Calculated properties

* an isolated pair of neutral Xe atoms, lowest electronic state found, head-on collision, by centre-of-mass energy: scalar-relativistic LDA (remark: the same calculation in r2SCAN missed its lab check on noble gases' repulsion below 80 eV) internuclear separation at closest approach for E = 1 eV 2.903 angstrom, internuclear separation at closest approach for E = 3 eV 2.572 angstrom, internuclear separation at closest approach for E = 10 eV 2.168 angstrom, internuclear separation at closest approach for E = 30 eV 1.780 angstrom, internuclear separation at closest approach for E = 100 eV 1.367 angstrom, internuclear separation at closest approach for E = 300 eV 1.042 angstrom
* isolated H⁰–Re⁰ atom pair, lowest electronic state found, head-on collision, vs. center-of-mass energy: scalar-relativistic LDA (remark: not checked against measurements) internuclear separation at closest approach for E = 300 eV 0.3705 angstrom, internuclear separation at closest approach for E = 1000 eV 0.2231 angstrom, internuclear separation at closest approach for E = 3000 eV 0.1294 angstrom